Calculated properties

Formula	Space group	System	Functional	Result
Sc3Ru4Si	P4/mmm	-	DFT (r2SCAN)	D(E) averaged from about 0.4 eV below to about 0.4 eV above E_F 0.682 states/eV per atom
calcium iridium gallium germanide Ca2Ir2GaGe	P4mm	-	DFT (PBEsol)	D(E) averaged from about 0.4 eV below to about 0.4 eV above E_F 0.446 states/eV per atom; VRH shear modulus G 47.10 GPa; VRH-averaged elastic modulus E 116.8 GPa; elastic constant C11 172.0 GPa; elastic constant C12 50.72 GPa; elastic constant C13 40.95 GPa
Y4Co3Ga	Pmm2	-	DFT (r2SCAN)	D(E) averaged from about 0.4 eV below to about 0.4 eV above E_F 0.841 states/eV per atom; spin polarization near E_F -26.57 %; max. atomic spin moment m_s 1.402 μB
IrCo2Ga intermetallic	F-43m	-	DFT (LDA)	D(E) averaged from about 0.4 eV below to about 0.4 eV above E_F 1.182 states/eV per atom; spin polarization near E_F -64.39 %; max. atomic spin moment m_s 1.654 μB
manganese germanide MnGe2	I4/mcm	Ga at the Ge position, 1 in 16	DFT (r2SCAN)	D(E) averaged from about 0.4 eV below to about 0.4 eV above E_F 0.419 states/eV per atom; spin polarization near E_F -21.17 %; net spin magnetization integrated over the cell 16.19 μB; max. atomic spin moment m_s 2.329 μB
Cu3AsS3Se	Cm	Cd at the Cu position (site 1 of 2), 1 in 12	DFT (PBEsol)	D(E) averaged from about 0.4 eV below to about 0.4 eV above E_F 0.319 states/eV per atom
tantalum vanadium germanide TaVGe	Pnma	-	hybrid DFT (HSE06)	D(E) averaged from about 0.4 eV below to about 0.4 eV above E_F 0.296 states/eV per atom; VRH shear modulus G 114.8 GPa; VRH-averaged elastic modulus E 291.8 GPa; Poisson's ratio from the Hill-averaged bulk and shear moduli 0.271
Nb4Ta3C3N4	P3m1	S at the N position (site 3 of 4), 8.33% S	DFT (r2SCAN)	D(E) averaged from about 0.4 eV below to about 0.4 eV above E_F 0.411 states/eV per atom